Crystal, System, Method, Remark, Result
β-Si₃N₄(101̄0) with NH₂ and NH coverages of 4.5 and 4.5 nm⁻², "etch step (*N)3Si(NH2) + HF(g) + HF(g) → (*N)2SiF(NH2) + *NH + HF(g) (HF breaking the Si-N back bond, with a second HF as the proton's relay), simulation cell of 1.32 nm²", r²SCAN+rVV10, the saddle covers only a later part of the step, ZPE correction to the transition-state energy relative to the separated reactants 0.16 eV
α-cristobalite SiO2(101) with 4.9 single silanols per nm², "reaction O-Zr(C5H5)(NMe2)2* + O3 → O-Zr(C5H5)(NMe2)(NMeCH2-OOOH)* (oxidant's insertion; following O-H* + ZrCp(NMe2)3 → O-Zr(C5H5)(NMe2)2* + HNMe2; the grafted Zr is bonded to one O of the surface), 1.63 nm² cell", r²SCAN+rVV10, -, "zero-point energy correction to the transition-state energy relative to the separated reactants -0.07 eV; ZPE correction to the reaction energy, separated reactants → product 0.11 eV"
amorphous SiBCN network in which 8% of the atoms are hydrogen (simulation cell Si₂₈B₂₄N₅₄C₈H₁₀), "reaction B-N + NH3 → B-NH2 + H-N of one molecule with one B-N bond, attack on B in one BN3 unit, breaking a representative 1.58 Å bond to N with 3 B and 1 Si neighbors at 103°, 106° and 136° to that bond", r²SCAN+rVV10, the glass is a bond-switching model; this glass's gap and easiest reactions may be those of defects, zero-point vibrational energy (ZPVE) correction to the saddle-point energy relative to the free molecule and the gas-free glass 0.08 eV
"hydrogenated amorphous silicon carbonitride (a-SiCN:H, 21 at.% H, Si₄₆N₃₂C₂₆H₂₈ cell)", "reaction Si-H + NH3 → Si-NH2 + H2 of one molecule with one Si-H bond, at one Si–H bond of length 1.49 Å chosen for a low saddle-point energy, with nearest neighbours 1 H and 3 C for the attacked atom and 1 Si for the leaving atom", r²SCAN+rVV10, the glass is a bond-switching model; other bonds change too; this glass's gap and easiest reactions may be those of defects; the highest of 2 saddles, zero-point vibrational energy (ZPVE) correction to the saddle-point energy relative to the free molecule and the gas-free glass 0.09 eV
"bare silicon (001) wafer surface, 2×1 reconstructed", "reaction PH3(g) → PH2* + H* (dissociative adsorption; PH2 goes to the Si atom and H to the P atom) at the two atoms of one dimer (bare Si and bare P), A = 2.36 nm² per surface cell", r²SCAN+rVV10, -, "zero-point energy correction to the transition-state energy relative to the separated reactants 0.00 eV; ZPE correction to the reaction energy, separated reactants → product 0.07 eV"
amorphous SiOCN network in which 11% of the atoms are hydrogen (simulation cell Si₄₀O₄₀N₁₈C₁₀H₁₄), "reaction Si-O + H2 → Si-H + H-O of one molecule with one Si-O bond, for one representative 1.62 Å Si–O bond, attacked Si coordinated by 3 O and 1 N, leaving O by 2 Si, Si–O–Si angle 120°", r²SCAN+rVV10, the glass is a bond-switching model; the attacked bond doesn't fully break, zero-point vibrational energy (ZPVE) correction to the saddle-point energy relative to the free molecule and the gas-free glass 0.14 eV; ΔZPE of reaction (vs. free molecule + bare glass) 0.28 eV
bare monoclinic ZrO2(-111), "reaction Hf(NEtMe)4 → Hf(NEtMe)3* + NEtMe* (dissociative adsorption), 1.33 nm² cell", r²SCAN+rVV10, crowded by its periodic images, zero-point energy correction to the transition-state energy relative to the separated reactants 0.03 eV
amorphous Si₃₆O₇₅H₆ cell representing SiO₂ with one OH per six silicon atoms, "reaction Si-O + NH3 → Si-NH2 + H-O of one molecule with one Si-O bond, attack at the Si of one SiO4 unit, 1.62 Å bond picked for low final-state energy, leaving O shared by 2 Si with a bridging angle of 152°", r²SCAN+rVV10, "the glass is a bond-switching model; rough, as the saddle's unstable mode wasn't resolved", zero-point vibrational energy (ZPVE) correction to the saddle-point energy relative to the free molecule and the gas-free glass 0.12 eV
GeO₂ with an amorphous structure, "reaction Ge-O + H2 → Ge-H + H-O of one molecule with one Ge-O bond, at a typical Ge–O–Ge linkage of 126°, breaking bond 1.76 Å, target Ge bonded to 4 O, leaving O to 2 Ge", r²SCAN+rVV10, a learned potential made the glass; reducing the cations instead may be far more favourable, zero-point vibrational energy (ZPVE) correction to the saddle-point energy relative to the free molecule and the gas-free glass 0.11 eV; ΔZPE of reaction (vs. free molecule + bare glass) 0.24 eV
TiO₂ with an amorphous structure, "reaction Ti-O + H2 → Ti-H + H-O of one molecule with one Ti-O bond, attack at the Ti of one TiO5 unit, 1.82 Å bond picked for low final-state energy, leaving O shared by 2 Ti with a bridging angle of 146°", r²SCAN+rVV10, a learned potential made the glass; other bonds change too; reducing the cations instead may be far more favourable; the attacked bond doesn't fully break, zero-point vibrational energy (ZPVE) correction to the saddle-point energy relative to the free molecule and the gas-free glass 0.14 eV; ΔZPE of reaction (vs. free molecule + bare glass) 0.24 eV
hydroxylated wurtzite ZnO(0001) with 5.6 bridging OH/nm², "reaction OH* + aniline → NHPh* + H2O (surface group's replacement), A = 1.08 nm² per surface cell", r²SCAN+rVV10, the polar slab has an unscreened field, zero-point energy correction to the transition-state energy relative to the separated reactants -0.03 eV
amorphous Al₂O₃ with 7.2 OH per 100 Å² of surface, "reaction C4H10O3P* + H2 → BuPO3H2 + H* at a full inhibitor layer of butylphosphonic acid (bound by BuPO3H2 + OH* → PC4H10O3* + H2O; 5.4 per nm²), A = 1.11 nm² per cell", r²SCAN+rVV10, one patch of a glass that a learned potential made; the reference surface relaxed to a lower form; the slab has a lower form, zero-point energy correction to the transition-state energy relative to the separated reactants 0.10 eV
Si₅₂N₅₆H₁₆ supercell representing Si-rich amorphous SiN:H with 13 at% H, "reaction Si-N + HF → Si-F + H-N of one molecule with one Si-N bond, single site chosen for low TS energy: bond length 1.75 Å, attacked Si bound to 3 N and 1 Si, leaving N bound to 3 Si, Si–N–Si angles of 113° and 116° to the reacting bond", r²SCAN+rVV10, "the glass is a bond-switching model; rough, as the saddle's unstable mode wasn't resolved; the attacked bond doesn't fully break", zero-point vibrational energy (ZPVE) correction to the saddle-point energy relative to the free molecule and the gas-free glass -0.01 eV
amorphous ZrSiO4, "reaction Zr-O + H2O → Zr-OH + H-O of one molecule with one Zr-O bond, at one 2.09 Å bond picked for a low transition state, with the attacked Zr bonded to 5 O, and the leaving O to 3 Zr at angles of 98° and 149° to the bond", r²SCAN+rVV10, a learned potential made the glass; other bonds change too; the attacked bond doesn't fully break, zero-point vibrational energy (ZPVE) correction to the saddle-point energy relative to the free molecule and the gas-free glass 0.01 eV; ΔZPE of reaction (vs. free molecule + bare glass) 0.13 eV
borosilicate glass (BSG) with 4 B atoms per 15 Si atoms (Si₃₀B₈O₇₂ cell), "reaction Si-O + H2O → Si-OH + H-O of one molecule with one Si-O bond, at a typical Si–O–Si linkage of 124°, breaking bond 1.63 Å, target Si bonded to 4 O, leaving O to 2 Si", r²SCAN+rVV10, the glass is a bond-switching model; a higher saddle may lie on the way, zero-point vibrational energy (ZPVE) correction to the saddle-point energy relative to the free molecule and the gas-free glass 0.02 eV
4H-SiC(0001) with all other sites capped by H, "reaction SiH2(g) + CH3* → CH2(SiH3)* (insertion in a surface bond) at a surface Si atom, H on an adjacent Si, 0.98 nm² surface cell", r²SCAN+rVV10, a structure isn't fully relaxed, "zero-point energy correction to the transition-state energy relative to the separated reactants 0.02 eV; zero-point correction to E_ads before reaction 0.07 eV; ZPE correction to the reaction energy, separated reactants → product 0.11 eV"